Simulation summary

1. cubic Nb2Ru6B (#225), (111) facet, 13.6 Å thick film: HSE (remark: doubtful: it includes the strain energy of another functional's geometry) surface energy per unit area 3.0 J/m²
2. monoclinic MgZnSe2 (#8): HSE calculated largest energy gap near the Fermi level 2.905 eV, calculated HOMO-LUMO energy gap ΔEHL 2.905 eV
3. Pd3SbO8 (R-3m), neutral O vacancy (next to 2 Pd and 1 Sb), 24-atom cell, from the pure elements: r²SCAN E_form 1.8 eV
4. TaRuCo2 (I4/mmm): GGA-PBEsol lattice parameter a 3.691 Å, c-axis lattice parameter 7.376 Å, density 13.22 g/cm^3, ⟨dNN⟩ 2.609 Å, minimum distance between any two atoms 2.609 Å
5. TiNb3S6 (P6322), N substituting for S, 1 in 24: PBEsol+DMFT highest long-lived on-site d-electron moment in the paramagnetic (PM) phase 1.008 μ_B, highest instantaneous on-site magnetic moment of the d electrons 1.663 μ_B
6. monoclinic RbNaCdO2 (#15): GGA-PBEsol conduction-band effective mass 0.30 mₑ
7. monoclinic Ga2Si2O7 (#14), (010) facet, 4.7 Å thick film: DFT-LDA electron affinity χ 5.3 eV
8. orthorhombic LaPtGe2 (#63), (001) facet, 11.0 Å thick film: rev-vdW-DF2 WF 3.9 eV
9. LuAgSn, (10-10) surface slab, around 8 angstroms thick, outermost silver swapped out for gold: HSE WF 4.7 eV
10. hexagonal CrPdAs (#189), point defect P_As (next to 6 Cr and 3 Pd), dopant: P, 11.1%: HSE12s electronic density of states near the Fermi level (within about 0.4 eV) 0.246 states/eV per atom, DOS spin polarization near EF 9.23 %, total spin moment ms of the cell 29.95 μ_B, largest local spin magnetic moment μ_spin 3.641 μ_B
11. tetragonal RbKN6 (#97): DFT-LDA atomic volume 16 Å^3/atom
12. tetragonal Cu2ZnSnS4 (CZTS) (#82), point defect Y_Sn, 1/4 substitution: HSE calculated largest energy gap near the Fermi level 1.428 eV, calculated HOMO-LUMO energy gap ΔEHL 0.000 eV
13. Fe2Ni3Cu (P4/mmm), (110) surface, 7.0 Å film: r²SCAN ⟨dNN⟩ 2.436 Å, film thickness measured between the outermost atomic centers 5.536 Å, minimum distance between any two atoms 2.397 Å
14. Sc2Ga3AlN6 (C2/m), P substituting for N (next to 2 Al, 1 Ga and 3 Sc), 1 in 18: N12 (remark: doubtful: it includes the strain energy of another functional's geometry) energy of substitution 3.2 eV
15. damiaoite (PtIn2), point defect Cd_Pt, 1/8 substitution: MACE-MPA-0 (machine-learned potential) energy of substitution 1.7 eV
16. cubic Ag4TeO4S (#198), point defect As_S, 1/4 substitution: HSE (remark: doubtful: the cell isn't fully relaxed) energy of substitution 2.5 eV